Calculated properties

Crystal & Symmetry & Case & Method & Mean nearest-neighbour distance [Å] & Film thickness measured between the outermost atomic centers [Å] & Shortest interatomic distance [Å] \\
\hline
PtPdGe$_{2}$(010) slab & Pmc2$_{1}$ & 12.3 Å film & PBEsol & 2.465 & 10.95 & 2.430 \\